## a regular Si-O bond near the interface of amorphous La2O3 on amorphous SiO2, 2.7 Å into the amorphous SiO2 from interface 1, total charge 0, reaction: among the atoms of Si-O + HF, a step that breaks La-F, La-O, La-O, La-O, La-F, O-Si and O-H and forms La-O, La-O, La-O, La-O, La-H, O-H and Si-F
r2SCAN+rVV10 results
remark: one path at one site in one model; may include a change elsewhere in the stack; not checked against measurements
reaction energy (final less initial state): 0.61 eV

## Ni/Si-terminated NiSi(010) with one Si atom 5.0 Å below the surface replaced by Zn, axes chosen so that b < a < c
RPBE on rescaled rev-vdW-DF2 geometries results
remark: the same calculation in rev-vdW-DF2 missed its lab check on pure metals
substitution energy (Zn taken from solid Zn, Si returned to solid Si): 0.69 eV

## ZrB2 in P6/mmm, Cd migration by the vacancy mechanism, on Zr's site, paired with a vacancy of Zr
RPBE on r2SCAN geometries results
remark: not checked against measurements; activation energies built on it missed their lab check
migration barrier (within the (001) plane): 4.92 eV
upper bound on the migration barrier (in all three dimensions): 8.10 eV
top of the highest hop in which the guest moves (above the lowest guest-vacancy pair): 0.80 eV

## wurtzite aluminium nitride, Y–Zn defect pair (Y_Al–Zn_Al), charge -1, atom: Y with 5 N at 2.15 to 2.99 Å, part of the defect
PBEsol ΔSCF on r2SCAN geometries results
remark: such values missed their lab check, which had only other elements
core-level Y 3d binding-energy shift (relative to Y on Al's site at charge 0): -0.60 eV

## interstitial O near the Ge(001)/GeO2 interface, 0.6 Å into a-GeO2 from interface 1, 2 Ge neighbours at q = 0, 2 Ge neighbours at q = -2, EF = E_VBM(Ge), vs. O2 molecules
HSE06 hybrid DFT results
remark: one site in one model; the defect moves or rebonds away from this site; not checked against measurements
formation energy (charge 0): -2.30 eV

## (CH3)2NNH2* → CH3N(CH2)NH2* + H* on Ru(0001) precovered with 2.9 CH2CHCH2/nm², A = 1.02 nm²
harmonic transition-state theory on rev-vdW-DF2 results
remark: this method missed its lab check on clean surfaces' barriers; may be too fast, as any rise to the separated fragments isn't counted
log10 of the forward rate constant in s⁻¹ (200 °C): 7.6
log10 of the forward rate constant in s⁻¹ (300 °C): 8.5
log10 of the forward rate constant in s⁻¹ (400 °C): 9.1

## PbZrO3 in Pbam, interstitial As
r2SCAN with HSE06 band edges results
remark: a lower state may be missing; an unsure finite-size correction; the host's gap is unsure
transition level above valence band (+5/+3): 1.57 eV
transition level below conduction band (+5/+3): 2.28 eV

## gold in Fm-3m, Y substitutional (Y_Au)
optB86b-vdW on r2SCAN geometries results
remark: not checked against measurements
solution energy (against bulk Y): -2.68 eV

## single W atom adsorbed on the Cu(100) surface at 1/4 ML C coverage
RPBE results
remark: the same calculation in r2SCAN+rVV10 missed its lab check on metal adatoms; a lower site may have been missed; the adatom is metastable, as it's lower once it enters or rearranges the surface; functionals disagree on its spin; the added element's arrangement is assumed
adsorption energy from the free atom (negative if bound): -4.605 eV

## cubic yttrium(III) oxide in Ia-3, Al on the Y site (Al_Y), charge +1, spin 1/2, on the Y site with 6 O at a mean 2.28 Å, about C1 symmetry, nucleus: O with 3 Y at 2.23 to 2.34 Å, with the most spin
HSE06 hybrid DFT results
isotropic ¹⁷O hyperfine coupling a: -42.1 MHz
axial ¹⁷O hyperfine coupling b (A∥ = a + 2b): -120 MHz
quadrupole coupling eQVzz/h of ¹⁷O: -14.4 MHz
field-gradient asymmetry η: 0.07
net spin on the atom (in its Voronoi cell): 0.810 electrons
net s spin on the atom (in its PAW sphere): 0.011 electrons

## potassium interstitial in amorphous Mo2C, initially placed in the largest voids and relaxed, averaged over sites
RPBE on r2SCAN geometries results
remark: not checked against measurements; a learned potential made the glass
solution energy (against bulk K): 4.67 eV

## indium(III) phosphide in F-43m, ordered alloy with Mg substituting for 1 of 8 In atoms, charge-neutral In7MgP8 cell with F-43m symmetry, under [111] uniaxial tensile stress, remaining stresses zero
r2SCAN meta-GGA results
transverse strain (along [1-10], at 15% tensile strain): -2.8 %
transverse strain (along [1-10], at 16.6% tensile strain): -2.8 %
transverse strain (along [1-10], at 17.5% tensile strain): -2.8 %
transverse strain (along [1-10], at 18.1% tensile strain): -2.8 %
transverse strain (along [1-10], at 18.8% tensile strain): -2.7 %
transverse strain (along [1-10], at 20% tensile strain): -2.3 %